Computed values

We ran r2SCAN on the (301) surface of Sc5O2N3 (C2/m) and found that its work function Φ is 1.44 eV.

We ran r2SCAN on a (301) slab of Co$_8$Ge (I4/mmm, tetragonal) and found that its work function Φ is 4.92 eV.

We ran r2SCAN on a (210) slab of Pt$_2$Ta (Pnma, orthorhombic) and found that its work function Φ is 5.08 eV.

When the (001) surface of Hf5Ru8In5 (C2/m) is calculated with r2SCAN, the work function Φ is 3.36 eV.

When a (10-10) slab of Ag$_2$Na$_3$PtSn$_3$ (P-62m, hexagonal) is calculated with r2SCAN, the work function Φ is 2.98 eV.

When a (001) slab of MoSSb$_2$ (P-1, triclinic) is calculated with r2SCAN, the work function Φ is 4.68 eV.

When a (110) slab of AsGe$_2$Te$_3$ (Immm, orthorhombic) is calculated with r2SCAN+rVV10, the work function Φ is 4.40 eV.

When a (001) slab of Sc$_5$Se$_4$Te$_4$ (C2/m, monoclinic) is calculated with r2SCAN+rVV10, the work function Φ is 4.69 eV.

When a (102) slab of Ge$_2$Ir (P2/m, monoclinic) is calculated with r2SCAN, the work function Φ is 4.57 eV.

When the (100) surface of NiZnAs (P4/nmm) (no spin) is calculated with r2SCAN, the work function Φ is 4.73 eV.

When a (112) slab of InZn$_4$ (Cmcm, orthorhombic) is calculated with r2SCAN, the work function Φ is 4.11 eV.

When the (110) surface of YHf2Re6 (I41/amd) is calculated with r2SCAN, the work function Φ is 3.95 eV.